Calculated properties

Pd5PbTe2 (space group I4/mmm) by r²SCAN => density 9.87 g/cm³, energy above competing phases 21 meV/atom, cohesive energy 3.83 eV/atom, states at Fermi level 0.41 per eV per atom